Computed values

the gas-phase ligand exchange Ti(CH3)3I + Al(CH3)3 → Ti(CH3)4 + Al(CH3)2I | collision-limit rate theory on r2SCAN-D4//ωB97X-D3(BJ) (remark: not checked against measurements; no saddle was found, and the real rate may be far lower) | upper-bound log₁₀[k_∞(100 °C)/(cm³ molec⁻¹ s⁻¹)]: -13.8 | upper-bound log₁₀[k_∞(200 °C)/(cm³ molec⁻¹ s⁻¹)]: -12.8 | upper-bound log₁₀[k_∞(300 °C)/(cm³ molec⁻¹ s⁻¹)]: -12.1 | upper-bound log₁₀[k_∞(400 °C)/(cm³ molec⁻¹ s⁻¹)]: -11.7
hydroxylated monoclinic HfO2(001) (bridging OH density 7.6 nm⁻²), band of the bend of OH bonded to two Hf (mixed with the antisymmetric Hf-O stretch of OH bonded to two Hf; the 5th highest in wavenumber of 5 such; one mode per cell) at the reacting site before the step O-H* + HfCl4 → O-HfCl3* + HCl, supercell cross-section 1.1 nm² | GGA-PBEsol (remark: not checked against measurements; less sure, as it couples to atoms that were held; rough, from few k-points) | infrared intensity per cell, sum of the two in-plane polarizations: 8.8 km/mol
near-interface Si dangling bond backed by three C, SiO2 on 4H-SiC(11-20), 0.8 Å into the 4H-SiC from interface 2, total charge 0, reaction: Si• + H2 → Si-H + H | HISS (remark: one path at one site in one model; the same calculation in HSE06 missed its lab check) | reaction energy for infinitely separated reactants and products: 0.77 eV
Hf on Si's site near the interface of SiO2 on Si3N4, 1.3 Å into the amorphous SiO2 from interface 2, at a site bonded to 1 N + 3 O | HISS (remark: one site in one model; shallow levels aren't counted) | thermodynamically stable charge state for all Fermi levels in the gap of amorphous Si3N4: 0.00 e
Ru substituting for Mo at the coincidence interface of tetragonal MoSi2(110) with Ti-terminated TiN(111), substituting on the most compressed Mo site, one solute atom per 0.71 nm², matched at 4:9 surface cells, rotated by 0.1°, TiN strained by 0.9% and 0.6% | r²SCAN (remark: not checked against measurements; an idealized interface, with no sites tried inside the TiN) | ΔE_seg from a substitutional site in bulk MoSi2 (negative = attractive): -0.12 eV
amorphous In-Ga oxide (In:Ga = 2:1), O atom (bonded to 4 In; 2.94 Å from the defect) at interstitial H (charge +1; as a hydroxyl; nearest metals In at 2.3 Å, In at 2.6 Å, In at 2.7 Å, In at 2.7 Å and Ga at 3.0 Å) | HSE06 on r2SCAN geometries (remark: such values missed their lab check; a learned potential made the glass; the sign means little, as η is near 1) | C_Q (e²qQ/h) of ¹⁷O: -1.86 MHz
V_Si(H)_4 complex in the near-interface region of Si3N4 on Si(001), d_int = 3.8 Å (in Si, from interface #1) | TASK (remark: one site in one model; shallow levels aren't counted) | thermodynamically stable charge state across the entire band gap of Si: 0.00 e
gas-phase dissociation La(NMe2)2(OH) → La(NMe2)(OH) + NMe2 | r2SCAN-D4//ωB97X-D3(BJ) (remark: not checked against measurements) | bond dissociation energy at 0 K: 3.09 eV